We ran PET-MAD-S 1.6 (machine-learned potential) on a (100)-oriented surface of NbAs₂ (space group C2/m) (4.1 Å film) and found that its surface energy is 1.1 J/m2.
When the (11-20) surface of ZrSiC2 (space group P3m1) (8.2 Å film) is calculated with DFT (PBE) (remark: doubtful: it includes the strain energy of another functional's geometry), the surface energy is 1.2 J/m2.
When a (110)-oriented surface of MoC (space group F4̄3m) (6.6 Å film) is calculated with DFT (PBE) (remark: doubtful: it includes the strain energy of another functional's geometry), the surface energy is 1.6 J/m2.
When a (112̄0)-oriented surface of HfMoN₂ (space group P6̄m2) (5.9 Å film) is calculated with PET-OMat-S (machine-learned potential), the surface energy is 1.8 J/m2.
We ran DFT (PBE) on a (100)-oriented surface of orthorhombic GdScO₃ (8.7 Å film) and found that its surface energy is 1.1 J/m2.
We ran DFT (r2SCAN) on a (101)-oriented surface of TaP₄ (space group P4/mmm) (10.8 Å film) (remark: doubtful: it includes the strain energy of another functional's geometry) and found that its surface energy is 0.8 J/m2.
We ran MACE-MPA-0 (machine-learned potential) on a (0001)-oriented surface of corundum-type In₂O₃ (9.8 Å film) and found that its surface energy is 1.1 J/m2.
We ran DFT (PBE) on a (112̄0)-oriented surface of ZnHgTe₂ (space group R3m) (4.5 Å film) and found that its surface energy is 0.1 J/m2.
We ran PET-OMAD-S (machine-learned potential) on a (110)-oriented surface of chalcopyrite AgAlSe₂ (space group I4̄2d) (6.3 Å film) and found that its surface energy is 0.4 J/m2.
In the lab, Ag (Fm-3m) shows a mean surface energy of 1.1 J/m² (at the melting point). We ran DFT (r2SCAN) on a (0001)-oriented surface of Ag (space group R3̄m) (4.7 Å film) and found that its surface energy is 0.9 J/m2.
When a (001)-oriented surface of WGe₂ (space group I4/mmm) (12.3 Å film) is calculated with SevenNet-0 (machine-learned potential), the surface energy is 0.1 J/m2.
We ran DFT (r2SCAN) on a (110)-oriented surface of Nb₄CrN₅ (space group I4/mmm) (8.6 Å film) (remark: not the ground state; doubtful: it includes the strain energy of another functional's geometry) and found that its surface energy is 1.3 J/m2.
When a (112̄0)-oriented surface of GaAlP₂ (space group P3m1) (7.7 Å film) is calculated with DFT (LDA) (remark: doubtful: it includes the strain energy of another functional's geometry), the surface energy is 1.0 J/m2.
We ran DFT (PBEsol) on the (010) surface of AlB3N3P (space group Cm) (5.6 Å film) and found that its surface energy is 1.1 J/m2.
When a (001)-oriented surface of Ni₂Cu₃ (space group C2/m) (12.1 Å film) is calculated with DFT (PBE), the surface energy is 2.3 J/m2.
When a (101)-oriented surface of L10 AuAg (9.6 Å film) is calculated with MACE-MPA-0 (machine-learned potential), the surface energy is 0.7 J/m2.
We ran PET-OMat-S (machine-learned potential) on a (112̄0)-oriented surface of HgSnN₂ (space group P3m1) (5.3 Å film) and found that its surface energy is 0.7 J/m2.
When the (100) surface of Sr2Bi (space group I4/mmm) (5.0 Å film) is calculated with PBE+D3 (remark: doubtful: it includes the strain energy of another functional's geometry), the surface energy is 0.5 J/m2.
When a (001)-oriented surface of MnAu₂ (space group I4/mmm) (17.2 Å film) is calculated with MACE-MPA-0 (machine-learned potential), the surface energy is 1.1 J/m2.
When the (11-20) surface of In2Ga2AlAs5 (space group R3m) (8.2 Å film) is calculated with PET-OMat-S (machine-learned potential), the surface energy is 0.5 J/m2.
We ran PET-OMat-S (machine-learned potential) on the (010) surface of PdNiSi2 (space group Pmmn) (8.2 Å film) and found that its surface energy is 1.2 J/m2.
When a (100)-oriented surface of Ca₂Sb (space group I4/mmm) (4.7 Å film) is calculated with PET-OMat-S (machine-learned potential), the surface energy is 0.4 J/m2.
When the (10-10) surface of NaHg2 (space group P6/mmm) (13.5 Å film) is calculated with DFT (r2SCAN) (remark: doubtful: it includes the strain energy of another functional's geometry), the surface energy is 0.5 J/m2.
We ran DFT (PBEsol) on a (101̄0)-oriented surface of Mo₃CrN₄ (space group P3̄m1) (9.7 Å film) (remark: doubtful) and found that its surface energy is 2.2 J/m2.